Compound & Symmetry & Method & Reciprocal of the direction-averaged inverse hole effective mass [m_0] \\
\hline
ZrS2Br2 & No. 2 & rev-vdW-DF2 & 1.565 \\
Li2PbS2Se & No. 36 & LAK & 0.768 \\